Calculated properties

the aqueous cleavage of the Ga-N bond of Ga(OH)2(H2O)-NHGa(OH)2(H2O) (a cluster model of GaN) by HF with H3O⁺ (3 further explicit waters, etchant at 1 mol/L, its parts already together, a path on which the metal first binds the new group) was studied in r2SCAN-D4/SMD//B3LYP-D4 (remark: this method missed its lab check; the metal has fewer neighbors than in many solids, so may react far more easily than its film; the metal may hold too few waters; ωB97M-V's barriers on metals are below measured ones; forms with a further bridge, which can be much lower, were left out), where its effective activation Gibbs energy at 25 °C (maximum rise above the lowest preceding minimum, reactants included) equals 77.5 kJ mol⁻¹ and its log10 of the reaction rate per bond in 1/s from the Eyring equation at 25 °C with the preassociated etchant complex at 1 M equals -0.8.